Q: What does HSE06@PBE give for a thin film exposing the (110) face of potassium sodium hydride KNaH2 (thickness ≈ 10 Å, indexed as {100} in the underlying cubic cell, Tl substituted for the outermost K)?
A: The ionization potential (IP) is 3.8 eV.

Q: What does GGA-PBEsol give for a (11-20)-oriented surface of Hf-Zr compound HfZr (P-6m2, No. 187) (d_slab = 9.5 Å)?
A: The workfunction is 3.2 eV.

Q: What does MS2 give for a neutral N vacancy (next to 1 Ge, 1 Si and 2 Sn) in Sn3GeSi2N8 (Imm2) (28-atom cell, from the pure elements) (remark: doubtful: it includes the strain energy of another functional's geometry)?
A: The ΔEf is 1.8 eV.

Q: What does GGA-PBEsol give for a (100)-oriented surface of lithium beryllium arsenide LiBeAs (P4/nmm, No. 129) (d_slab = 14.9 Å)?
A: The average nearest-neighbour interatomic distance is 2.388 angstrom, the film thickness measured between the outermost atomic centers is 13.18 angstrom and the smallest interatomic separation is 2.181 angstrom.